Calculated properties

Compound, Symmetry, Functional, Result
ScSbSe, P4/nmm, SOGGA, elastic modulus C33 117.0 GPa; elastic modulus C44 27.24 GPa; Voigt-Reuss-Hill Poisson ratio ν_VRH 0.236; longitudinal sound velocity vl (polycrystalline) 4.475 km s⁻¹; aggregate shear-wave velocity VS 2.632 km s⁻¹; Debye temperature from elastic constants 306.2 K
SrNiZnGe2, I4mm, DFT (PBEsol), elastic modulus C33 121.4 GPa; elastic modulus C44 36.96 GPa; isotropically averaged Drude plasma energy 5.115 eV; intraband plasma frequency ωp (E ∥ ab) 5.468 eV; ωp ∥ c 4.323 eV; orientationally averaged ρλ figure of merit 12.45 10⁻¹⁶ Ω m²
TiTaHfRu3, P3m1, DFT (PBEsol), elastic modulus C33 358.1 GPa; elastic modulus C44 100.0 GPa; isotropically averaged Drude plasma energy 4.321 eV; intraband plasma frequency ωp (E ∥ ab) 4.179 eV; ωp ∥ c 4.590 eV; orientationally averaged ρλ figure of merit 13.23 10⁻¹⁶ Ω m²
LaRuNiP2, I-4m2, hybrid DFT (HSE06), elastic modulus C33 162.4 GPa; elastic modulus C44 37.12 GPa; Voigt-Reuss-Hill Poisson ratio ν_VRH 0.322; longitudinal sound velocity vl (polycrystalline) 5.332 km s⁻¹; aggregate shear-wave velocity VS 2.732 km s⁻¹; Debye temperature from elastic constants 356.5 K
Ba3In4O9, R-3, DFT (PBEsol), elastic modulus C33 222.5 GPa; elastic modulus C44 30.92 GPa; Voigt-Reuss-Hill Poisson ratio ν_VRH 0.323; longitudinal sound velocity vl (polycrystalline) 5.106 km s⁻¹; aggregate shear-wave velocity VS 2.613 km s⁻¹; Debye temperature from elastic constants 351.1 K
NbRhAl2, P4/mmm, hybrid DFT (HSE06), elastic modulus C33 245.6 GPa; elastic modulus C44 131.8 GPa; Voigt-Reuss-Hill Poisson ratio ν_VRH 0.274; longitudinal sound velocity vl (polycrystalline) 6.638 km s⁻¹; aggregate shear-wave velocity VS 3.705 km s⁻¹; Debye temperature from elastic constants 500.6 K
MgRh2NiC, P4/mmm, DFT-LDA, elastic modulus C33 371.9 GPa; elastic modulus C44 76.48 GPa; Voigt-Reuss-Hill Poisson ratio ν_VRH 0.300; longitudinal sound velocity vl (polycrystalline) 6.631 km s⁻¹; aggregate shear-wave velocity VS 3.547 km s⁻¹; Debye temperature from elastic constants 515.3 K
SrAuLiSi2, I-4m2, hybrid DFT (HSE06), elastic modulus C33 137.1 GPa; elastic modulus C44 57.74 GPa; Voigt-Reuss-Hill Poisson ratio ν_VRH 0.206; longitudinal sound velocity vl (polycrystalline) 4.758 km s⁻¹; aggregate shear-wave velocity VS 2.894 km s⁻¹; Debye temperature from elastic constants 354.2 K
LaPt2Al3, P6/mmm, DFT (PBEsol), elastic modulus C33 247.1 GPa; elastic modulus C44 60.84 GPa; isotropically averaged Drude plasma energy 5.656 eV; intraband plasma frequency ωp (E ∥ ab) 5.499 eV; ωp ∥ c 5.957 eV; orientationally averaged ρλ figure of merit 11.01 10⁻¹⁶ Ω m²
Ta2ZrV2N5, P3m1, DFT (PBEsol), elastic modulus C33 816.7 GPa; elastic modulus C44 202.0 GPa; Voigt-Reuss-Hill Poisson ratio ν_VRH 0.222; longitudinal sound velocity vl (polycrystalline) 7.694 km s⁻¹; aggregate shear-wave velocity VS 4.598 km s⁻¹; Debye temperature from elastic constants 702.5 K
VHfCN, I41md, DFT (PBEsol), elastic modulus C33 507.6 GPa; elastic modulus C44 134.1 GPa; Voigt-Reuss-Hill Poisson ratio ν_VRH 0.240; longitudinal sound velocity vl (polycrystalline) 6.990 km s⁻¹; aggregate shear-wave velocity VS 4.086 km s⁻¹; Debye temperature from elastic constants 619.0 K
In2GaAlSb4, I-4, DFT-LDA, elastic modulus C33 76.19 GPa; elastic modulus C44 35.43 GPa; Voigt-Reuss-Hill Poisson ratio ν_VRH 0.271; estimated Vickers hardness (empirical correlation) 4.181 GPa; longitudinal sound velocity vl (polycrystalline) 4.005 km s⁻¹; aggregate shear-wave velocity VS 2.245 km s⁻¹
In5AlN5As, P3m1, DFT (PBEsol), elastic modulus C33 216.1 GPa; elastic modulus C44 18.97 GPa; Voigt-Reuss-Hill Poisson ratio ν_VRH 0.368; estimated Vickers hardness (empirical correlation) 5.076 GPa; longitudinal sound velocity vl (polycrystalline) 5.029 km s⁻¹; aggregate shear-wave velocity VS 2.300 km s⁻¹
BaPtZn, P6_3/mmc, hybrid DFT (HSE06), elastic modulus C33 61.65 GPa; elastic modulus C44 25.32 GPa; Voigt-Reuss-Hill Poisson ratio ν_VRH 0.317; longitudinal sound velocity vl (polycrystalline) 3.155 km s⁻¹; aggregate shear-wave velocity VS 1.635 km s⁻¹; Debye temperature from elastic constants 182.9 K
ZnInAlSe4, I-4, DFT-LDA, elastic modulus C33 60.93 GPa; elastic modulus C44 34.29 GPa; frequency of the highest optical mode at Γ in the computed cell 365.8 1/cm; Voigt-Reuss-Hill Poisson ratio ν_VRH 0.266; longitudinal sound velocity vl (polycrystalline) 3.810 km s⁻¹; aggregate shear-wave velocity VS 2.150 km s⁻¹
Li2GeMoN4, I-4, DFT (PBEsol), elastic modulus C33 155.5 GPa; elastic modulus C44 70.02 GPa; Voigt-Reuss-Hill Poisson ratio ν_VRH 0.251; longitudinal sound velocity vl (polycrystalline) 6.100 km s⁻¹; aggregate shear-wave velocity VS 3.519 km s⁻¹; Debye temperature from elastic constants 511.4 K
HfTiMoNi, P4mm, DFT (PBEsol), elastic modulus C33 271.4 GPa; elastic modulus C44 49.65 GPa; isotropically averaged Drude plasma energy 4.533 eV; intraband plasma frequency ωp (E ∥ ab) 4.772 eV; ωp ∥ c 4.015 eV; orientationally averaged ρλ figure of merit 9.969 10⁻¹⁶ Ω m²
CaPbWO6, P312, DFT (PBEsol), elastic modulus C33 90.27 GPa; elastic modulus C44 32.83 GPa; Voigt-Reuss-Hill Poisson ratio ν_VRH 0.331; longitudinal sound velocity vl (polycrystalline) 4.432 km s⁻¹; aggregate shear-wave velocity VS 2.230 km s⁻¹; Debye temperature from elastic constants 309.6 K
Sn3CGe2, I-4m2, DFT (PBEsol), elastic modulus C33 101.2 GPa; elastic modulus C44 42.09 GPa; Voigt-Reuss-Hill Poisson ratio ν_VRH 0.287; estimated Vickers hardness (empirical correlation) 5.061 GPa; longitudinal sound velocity vl (polycrystalline) 4.339 km s⁻¹; aggregate shear-wave velocity VS 2.372 km s⁻¹
ZnMoN2, P6_3/mmc, DFT-LDA, elastic modulus C33 510.8 GPa; elastic modulus C44 63.98 GPa; Voigt-Reuss-Hill Poisson ratio ν_VRH 0.323; longitudinal sound velocity vl (polycrystalline) 7.416 km s⁻¹; aggregate shear-wave velocity VS 3.791 km s⁻¹; Debye temperature from elastic constants 596.5 K
Hf2WSn3, R-3m, hybrid DFT (HSE06), elastic modulus C33 277.9 GPa; elastic modulus C44 45.80 GPa; Voigt-Reuss-Hill Poisson ratio ν_VRH 0.418; longitudinal sound velocity vl (polycrystalline) 3.728 km s⁻¹; aggregate shear-wave velocity VS 1.398 km s⁻¹; Debye temperature from elastic constants 171.5 K
Ba2Ag, I4/mcm, DFT (PBEsol), elastic modulus C33 26.37 GPa; elastic modulus C44 4.30 GPa; isotropically averaged Drude plasma energy 3.026 eV; intraband plasma frequency ωp (E ∥ ab) 3.043 eV; ωp ∥ c 2.993 eV; orientationally averaged ρλ figure of merit 19.73 10⁻¹⁶ Ω m²
AgCu2AlS4, I-42m, DFT (PBEsol), elastic modulus C33 99.04 GPa; elastic modulus C44 23.62 GPa; Voigt-Reuss-Hill Poisson ratio ν_VRH 0.415
Sr2ZnCuAs2, P-6m2, hybrid DFT (HSE06), elastic modulus C33 79.19 GPa; elastic modulus C44 29.26 GPa; Voigt-Reuss-Hill Poisson ratio ν_VRH 0.229; longitudinal sound velocity vl (polycrystalline) 4.308 km s⁻¹; aggregate shear-wave velocity VS 2.555 km s⁻¹; Debye temperature from elastic constants 294.1 K
MoIr4Al3, P4/mmm, DFT (PBEsol), elastic modulus C33 357.5 GPa; elastic modulus C44 110.4 GPa; Voigt-Reuss-Hill Poisson ratio ν_VRH 0.314; longitudinal sound velocity vl (polycrystalline) 5.364 km s⁻¹; aggregate shear-wave velocity VS 2.795 km s⁻¹; Debye temperature from elastic constants 386.8 K
Mo3Rh2Pt, P4/mmm, DFT (PBEsol), elastic modulus C33 495.0 GPa; elastic modulus C44 200.9 GPa; isotropically averaged Drude plasma energy 6.251 eV; intraband plasma frequency ωp (E ∥ ab) 6.729 eV; orientationally averaged ρλ figure of merit 8.983 10⁻¹⁶ Ω m²; resistivity–mean free path product in the basal plane 7.614 10⁻¹⁶ Ω m²
Zr2WTa3, R-3m, DFT (PBEsol), elastic modulus C33 265.4 GPa; elastic modulus C44 48.06 GPa; isotropically averaged Drude plasma energy 4.349 eV; intraband plasma frequency ωp (E ∥ ab) 4.330 eV; ωp ∥ c 4.385 eV; orientationally averaged ρλ figure of merit 8.344 10⁻¹⁶ Ω m²
Ir4PdPt3, I4/mmm, DFT (PBEsol), elastic modulus C33 453.9 GPa; elastic modulus C44 186.0 GPa; Voigt-Reuss-Hill Poisson ratio ν_VRH 0.307; longitudinal sound velocity vl (polycrystalline) 4.965 km s⁻¹; aggregate shear-wave velocity VS 2.618 km s⁻¹; Debye temperature from elastic constants 357.7 K
TaVSi2P2, P4mm, DFT (PBEsol), elastic modulus C33 438.4 GPa; elastic modulus C44 66.58 GPa; Voigt-Reuss-Hill Poisson ratio ν_VRH 0.253; longitudinal sound velocity vl (polycrystalline) 6.858 km s⁻¹; aggregate shear-wave velocity VS 3.943 km s⁻¹; Debye temperature from elastic constants 542.3 K
CaLa2AlO, P4/mmm, DFT (PBEsol), elastic modulus C33 102.0 GPa; elastic modulus C44 45.79 GPa; isotropically averaged Drude plasma energy 3.085 eV; intraband plasma frequency ωp (E ∥ ab) 3.288 eV; ωp ∥ c 2.630 eV; orientationally averaged ρλ figure of merit 22.91 10⁻¹⁶ Ω m²
AlLaSn, P4/nmm, DFT (PBEsol), elastic modulus C33 96.04 GPa; elastic modulus C44 16.42 GPa; ωp ∥ c 2.399 eV; orientationally averaged ρλ figure of merit 19.83 10⁻¹⁶ Ω m²; resistivity–mean free path product in the basal plane 16.63 10⁻¹⁶ Ω m²; ρλ figure of merit for c-axis transport 32.22 10⁻¹⁶ Ω m²
MgMoN2, P6_3/mmc, DFT (PBEsol), elastic modulus C33 535.9 GPa; elastic modulus C44 179.7 GPa; Voigt-Reuss-Hill Poisson ratio ν_VRH 0.199; longitudinal sound velocity vl (polycrystalline) 9.053 km s⁻¹; aggregate shear-wave velocity VS 5.550 km s⁻¹; Debye temperature from elastic constants 859.5 K